First-principles data

Formula & Symmetry & System & Method & Mean lattice thermal conductivity at 200 K by the Boltzmann equation in r2SCAN [W/(m K)] \\
\hline
Ba$_{2}$TiO$_{4}$ & C2/m & temperature: 200 & Boltzmann equation in r²SCAN & 1.87 \\
Ca$_{6}$PbSBr$_{6}$Cl$_{6}$ & R$\bar{3}$ & temperature: 200 & Boltzmann equation in r²SCAN & 1.17 \\